First-principles data

Al4Ni3Pt (P4/mmm), +1.8% shear strain between [001] and [110]
functional: LDA (VWN)
density of states within about 0.2 eV of the Fermi level: 0.405 states/eV per atom